With Stillinger-Weber (force field), we obtain for sphalerite zinc(II) selenide (-2% biaxial strain in the (001) plane) a total energy per atom referenced to zero strain of 5.246 meV atom⁻¹ and an average in-plane stress (σxx + σyy)/2 (tensile > 0) of -1.894 GPa.

With DFT-PBEsol, we obtain for delta-Pd2Al3 a frequency of the lowest Γ-point optical mode (negative values denote imaginary frequencies) of 147.1 cm-1.

Calculations on tetragonal lead titanium oxide (P4mm) (+1% biaxial strain in the (001) plane) with DFT-r2SCAN (remark: doubtful) yield a me* of 0.85 m₀.

Calculations on epsilon-hafnium(II) hydride with DFT-r2SCAN yield a product of resistivity and electron mean free path in the ab plane of 19.46 10⁻¹⁶ Ω m² and a ρ0 × λ (∥ c) of 18.21 10⁻¹⁶ Ω m².